Simulation summary

According to r2SCAN meta-GGA, BaLaCuO3 (Cmcm) has a mean Bader basin volume V_Bader of Ba of 27.1 Å^3, a mean Bader basin volume V_Bader of La of 19.1 Å^3, a mean Bader basin volume V_Bader of Cu of 17.5 Å^3 and a mean Bader basin volume V_Bader of O of 16.8 Å^3.